When Zn solute at the Σ5(210)[001] STGB in bcc Mo (replacing Mo at the most compressed boundary site, coverage of one solute atom per 0.89 nm²) is calculated with r²SCAN (remark: this method missed its lab check), the solute segregation energy, referenced to a substitutional site in bulk Mo (negative values favour segregation) is -0.44 eV.
We ran scalar-relativistic ωB97M-V on a neutral Ba atom interacting with a neutral Au atom in vacuum (lowest-energy electronic solution found, vs. two non-interacting atoms) (remark: not checked against measurements) and found that its V(r = 0.4 Å) is 9198.9 eV, its V(r = 0.45 Å) is 6442.4 eV, its V(r = 0.5 Å) is 4666.5 eV, its V(r = 0.6 Å) is 2597.0 eV, its V(r = 0.7 Å) is 1499.4 eV and its V(r = 0.8 Å) is 908.4 eV.
We ran rev-vdW-DF2 on r²SCAN+rVV10 geometries on the reaction Al-O + NH3 → Al-NH2 + H-O of one molecule with one Al-O bond in Al2O3 in the amorphous state (one bond selected for low E_product, r = 1.75 Å, θ(Al–O–Al) = 141°, nearest neighbors of attacked Al: 4 O, of leaving O: 2 Al) (remark: the same calculation in r2SCAN+rVV10 missed its lab check on reaction energies; a learned potential made the glass; other bonds change too; the search is unsure in glasses with a metal; the molecule splits at another bond first; the attacked bond doesn't fully break) and found that its reaction energy relative to the gas-phase molecule and the pristine glass (negative = exothermic) is 0.27 eV.
We ran rev-vdW-DF2 on r²SCAN+rVV10 geometries on the reaction Si-O + HF → Si-F + H-O of one molecule with one Si-O bond in OSG (SiCOH) with one methyl group per three Si atoms (modeled as Si30C10O55H30) (min. found across such bonds) (remark: the same calculation in r2SCAN+rVV10 missed its lab check on reaction energies; the glass is a bond-switching model) and found that its reaction energy relative to the gas-phase molecule and the pristine glass (negative = exothermic) is -0.89 eV.